Calculated properties

- a free-standing (11-20) film of 3 cation layers cut from wurtzite (P63mc) AlN, bare: one-shot HSE06 on r²SCAN+rVV10 orbitals and geometries (remark: not checked against measurements; the k-mesh can miss a band edge) EA (bulk band edge, mean of both faces) 0.94 eV
- a free-standing (111) film of 5 cation layers cut from monoclinic (P21/c) ZrO2, at -1.5% biaxial strain, bare: r²SCAN+rVV10 (remark: not checked against measurements; the k-mesh can miss a band edge) EA (bulk band edge, mean of both faces) 3.07 eV